r2SCAN+U+rVV10 predicts that monoclinic N2O7Ti [C2/c, monoclinic] has a formation energy from the elements of -1.16 eV per atom.
vdW-DF3-opt2 gives trigonal Br3LuSb [P-3, trigonal] a formation energy from the elements of -1.44 eV per atom.
r2SCAN predicts that tetragonal Cu2NaSi2 [I4/mmm, tetragonal] has a formation energy from the elements of -0.04 eV per atom.
As measured, Mg2O4Si (Imma) has a formation enthalpy of -2142 kJ/mol (β, 298 K). HSE06 predicts that wadsleyite (Mg2O4Si) has a formation energy from the elements of -2.88 eV per atom.